Computed values

A 2D form of Sb₂Te₃ (+1.6% uniaxial strain along a shortest lattice vector, other dimensions held) was studied in DFT-PBEsol, where its valence band maximum below the vacuum level equals 4.97 eV.
S (P3₂21) was studied in hybrid DFT (HSE06), where its calculated band gap Eg equals 3.63 eV. Measurements on S (Fddd) find a band gap of 2.5 eV.
NiPtCoFe (Pmmm) was studied in SCAN, where its density of states N(E) averaged over approximately EF ± 0.2 eV equals 0.436 states/eV per atom, its average Fermi velocity equals 5.007 10⁵ m/s, its spin polarisation near the Fermi level equals -26.87 % and its largest atomic spin magnetic moment equals 3.158 Bohr magnetons.
V₂ZrNbSi₄ (Pmm2) (at 4 GPa) was studied in WC, where its density of states N(E) averaged over approximately EF ± 0.2 eV equals 0.688 states/eV per atom.